orthorhombic HfPtSi (hafnium platinum silicide) (space group Pnma), Ga dopant on a Si site (Ga<sub>Si</sub>), 1/8 substitution | LDA (remark: doubtful: it includes the strain energy of another functional's geometry) | substitution energy 0.8 eV
tetragonal magnesium boronitride (Mg<sub>3</sub>BN<sub>3</sub>) (space group P4/mmm), Pb dopant on a B site (Pb<sub>B</sub>), 1/8 substitution | PET-OMat-S (machine-learned potential) | substitution energy 6.8 eV